{"formula": "2H-SiC", "sg": "P63mc", "case": "(10-10) surface, 13.3 Å film, hydrogen-capped", "xc": "DFT (r2SCAN)", "distance between the film's outermost nuclei other than H [Å]": 11.49, "shortest distance between two atoms other than H [Å]": 1.869}